First-principles data

According to transition-state theory on rev-vdW-DF2 with r2SCAN+rVV10's prefactor, a single In adatom on bare CoSi2(111), ending in a Si-Co-Si trilayer (remark: the same calculation in r2SCAN+rVV10 missed its lab check on barriers) has a surface-diffusion hop rate per path, lowest-barrier direction, 25 °C of 2.5e+06 s⁻¹, a surface-diffusion hop rate per path, lowest-barrier direction, 100 °C of 4.1e+07 s⁻¹, a surface-diffusion hop rate per path, lowest-barrier direction, 250 °C of 1e+09 s⁻¹ and a surface-diffusion hop rate per path, lowest-barrier direction, 400 °C of 5.9e+09 s⁻¹.
According to transition-state theory on PBEsol, one adsorbed Pd atom on an Rh(111) substrate (remark: the same calculation in r2SCAN+rVV10 missed its lab check on barriers; only a scale, as the barrier is under 3 kT) has a surface-diffusion hop rate per path, lowest-barrier direction, 250 °C of 9e+10 s⁻¹ and a surface-diffusion hop rate per path, lowest-barrier direction, 400 °C of 1.7e+11 s⁻¹.
According to transition-state theory on r2SCAN+rVV10, a single Na adatom on Si(111), with one Cl on each top Si atom (remark: this method missed its lab check on barriers; may depend on the cell and k-mesh) has a surface-diffusion hop rate per path, lowest-barrier direction, 25 °C of 7.4e+09 s⁻¹, a surface-diffusion hop rate per path, lowest-barrier direction, 100 °C of 2.6e+10 s⁻¹ and a surface-diffusion hop rate per path, lowest-barrier direction, 250 °C of 1.1e+11 s⁻¹.
According to transition-state theory on RPBE with PBEsol's prefactor, a single Co adatom on two layers of pseudomorphic Ag on Pt(111) (remark: not checked against measurements; the added element's arrangement is assumed; only a scale, as the barrier is under 3 kT) has a surface-diffusion hop rate per path, lowest-barrier direction, 25 °C of 1.5e+12 s⁻¹, a surface-diffusion hop rate per path, lowest-barrier direction, 100 °C of 1.6e+12 s⁻¹, a surface-diffusion hop rate per path, lowest-barrier direction, 250 °C of 1.8e+12 s⁻¹ and a surface-diffusion hop rate per path, lowest-barrier direction, 400 °C of 1.9e+12 s⁻¹.
According to transition-state theory on RPBE with r2SCAN+rVV10's prefactor, a single Y adatom on Zn(0001) (remark: the same calculation in r2SCAN+rVV10 missed its lab check on barriers) has a surface-diffusion hop rate per path, lowest-barrier direction, 25 °C of 240 s⁻¹, a surface-diffusion hop rate per path, lowest-barrier direction, 100 °C of 28000 s⁻¹, a surface-diffusion hop rate per path, lowest-barrier direction, 250 °C of 6.1e+06 s⁻¹ and a surface-diffusion hop rate per path, lowest-barrier direction, 400 °C of 1.2e+08 s⁻¹.
At the transition-state theory on PBEsol with r2SCAN+rVV10's prefactor level, an isolated titanium adatom on the (110) surface of tantalum subjected to 3% tensile biaxial strain (remark: not checked against measurements; functionals disagree on its spin) shows a surface-diffusion hop rate per path, lowest-barrier direction, 25 °C of 1.1e+06 s⁻¹, a surface-diffusion hop rate per path, lowest-barrier direction, 100 °C of 2e+07 s⁻¹, a surface-diffusion hop rate per path, lowest-barrier direction, 250 °C of 5.7e+08 s⁻¹ and a surface-diffusion hop rate per path, lowest-barrier direction, 400 °C of 3.6e+09 s⁻¹.
At the transition-state theory on r2SCAN+rVV10 level, one adsorbed Sn atom on an Ag(100) substrate (remark: this method missed its lab check on barriers) shows a surface-diffusion hop rate per path, lowest-barrier direction, 25 °C of 100 s⁻¹, a surface-diffusion hop rate per path, lowest-barrier direction, 100 °C of 12000 s⁻¹, a surface-diffusion hop rate per path, lowest-barrier direction, 250 °C of 2.9e+06 s⁻¹ and a surface-diffusion hop rate per path, lowest-barrier direction, 400 °C of 6e+07 s⁻¹.
At the transition-state theory on PBEsol with r2SCAN+rVV10's prefactor level, a single W adatom on Cu(111) with Pt in a quarter of its top layer (remark: not checked against measurements; the adatom is metastable, as it's lower once it enters or rearranges the surface; the added element's arrangement is assumed) shows a surface-diffusion hop rate per path, lowest-barrier direction, 25 °C of 8.8e+09 s⁻¹ and a surface-diffusion hop rate per path, lowest-barrier direction, 100 °C of 2.5e+10 s⁻¹.